{"formula": "lithium metaarsenite", "sg": "P4/nmm", "xc": "HSE06+D3", "volumetric mass density [g/cc]": 4.296, "mean nearest-neighbour distance [angstrom]": 1.884, "cell length a [angstrom]": 3.140, "lattice constant c [angstrom]": 8.926, "average distance from the As site to its first coordination shell [angstrom]": 1.732}